{"compound": "Ru-Co compound RuCo2", "space_group": "Immm", "method": "HSE06", "density of states within about 0.4 eV of the Fermi level [states/eV per atom]": 0.747}
{"compound": "Mg-Hf-Sn compound MgHfSn2", "space_group": "R-3m", "method": "r²SCAN", "lattice constant a [Å]": 3.334, "lattice constant c [Å]": 28.26, "density [g/cm³]": 8.061, "mean distance to the nearest neighbour [Å]": 3.039, "shortest distance between two atoms [Å]": 3.037}
{"compound": "Sr-Pt-In compound SrPtIn", "system": "slab model of the (001) surface, thickness ≈ 14 Å, indices referred to the ordered cell", "method": "HSE06", "work function [eV]": 3.56}
{"compound": "Mg2Cd3Te5 (magnesium cadmium telluride)", "space_group": "C2", "system": "(100) surface plane, film thickness 5.1 Å", "method": "PBEsol", "surface energy [J/m²]": 0.45}
{"compound": "Zr3CuAl3Si2 (zirconium copper aluminum silicide)", "space_group": "P-62m", "system": "(10-10) surface plane, film thickness 17.4 Å", "method": "optB88-vdW", "density of states within about 0.2 eV of the Fermi level [states/eV per atom]": 0.511}
{"compound": "Ta-W compound Ta2W3", "space_group": "R-3m", "method": "PBEsol", "volume [Å³ per atom]": 16.4}
{"compound": "In-Al compound In2Al", "space_group": "C2/c", "system": "(001) surface plane, film thickness 13.3 Å", "method": "PBEsol", "density of states within about 0.2 eV of the Fermi level [states/eV per atom]": 0.457}
{"compound": "Nb", "space_group": "Im-3m", "system": "Cr substituting for Nb, 1 in 32", "method": "HSE06", "density of states within about 0.4 eV of the Fermi level [states/eV per atom]": 1.096}
{"compound": "Ba-Sr-Au compound BaSrAu3", "space_group": "Amm2", "method": "r²SCAN", "energy of formation [eV per atom]": -0.80}
{"compound": "Rh-Co-Pt compound RhCo6Pt", "space_group": "P4/mmm", "system": "neutral vacancy on the Pt sublattice, supercell size: 32 atoms, reference: pure elements", "method": "r²SCAN", "defect formation energy [eV]": 2.45}
{"compound": "Hf2RhAl3", "space_group": "R-3m", "system": "Fe substituting for Rh, 1 in 4", "method": "r²SCAN", "lattice constant a [Å]": 5.241, "lattice constant c [Å]": 12.57, "mean distance from the doped site to its 6 nearest neighbours [Å]": 2.587, "change in volume per atom [%]": -0.222}
{"compound": "Nb-Cu compound NbCu2", "space_group": "I4/mmm", "system": "(101) surface plane, film thickness 10.5 Å", "method": "r²SCAN", "surface energy [J/m²]": 2.15}
{"compound": "GeSbTe3", "system": "sheet", "method": "r²SCAN", "work function [eV]": 5.01}
{"compound": "Cd4ZnS5 (cadmium zinc sulfide)", "system": "slab model of the (010) surface, ~10 Å thick ({110} of the parent cubic lattice), outermost S replaced by O", "method": "HSEsol", "calculated band gap [eV]": 1.95}
{"compound": "Pd-Au-Sn compound Pd8AuSn6", "space_group": "R-3", "system": "Pt substituting for Pd (12-fold site), site fraction 1/16", "method": "r²SCAN+SOC", "remark": "doubtful: it includes the strain energy of another functional's geometry", "substitution energy [eV]": 0.29}
{"compound": "Ge7Si", "space_group": "P1", "system": "Mn substituting for Si, site fraction 1/4", "method": "r²SCAN", "lattice constant a [Å]": 4.015, "lattice constant b [Å]": 6.918, "lattice constant c [Å]": 6.919, "mean distance from the doped site to its 4 nearest neighbours [Å]": 2.458, "change in volume per atom [%]": 0.734}
{"compound": "Mg-Zn compound Mg5Zn", "space_group": "R32", "system": "neutral antisite Mg on the Zn sublattice, Zn-rich limit, 48-atom supercell", "method": "r²SCAN", "defect formation energy [eV]": 0.01}
{"compound": "Al2Ga2N3P", "space_group": "Pm", "method": "LDA", "remark": "doubtful: it includes the strain energy of another functional's geometry", "energy of mixing from Al4N3P and Ga4N3P in the Pm structure [meV/atom]": 3.126}
{"compound": "Mg-Nb-Os-Ga compound MgNbOsGa", "space_group": "F-43m", "method": "PBEsol", "lowest optical phonon at the zone centre (negative if imaginary) [cm⁻¹]": 161.0}
{"compound": "Hf-Ta-Zr-V compound Hf3Ta3Zr2V", "space_group": "R3", "method": "HSE06", "density of states within about 0.4 eV of the Fermi level [states/eV per atom]": 0.890}
{"compound": "MgPtAu6", "space_group": "C2/m", "system": "neutral Au-on-Pt antisite, 32-atom cell, from the pure elements", "method": "GAM", "defect formation energy [eV]": 0.16}
{"compound": "Bi2S2Se", "space_group": "Immm", "method": "HSE06", "calculated band gap [eV]": 1.22}
{"compound": "CaLaCo4As4 (calcium lanthanum cobalt arsenide)", "space_group": "P4/mmm", "system": "(101) surface plane, film thickness 7.4 Å", "method": "PBEsol", "density of states within about 0.2 eV of the Fermi level [states/eV per atom]": 0.600, "largest spin moment on one atom [μB]": 0.000}
{"compound": "Fe-Co compound FeCo5", "space_group": "P-62m", "system": "(10-10) surface plane, film thickness 3.7 Å", "method": "PBEsol", "calculated band gap [eV]": 0.00}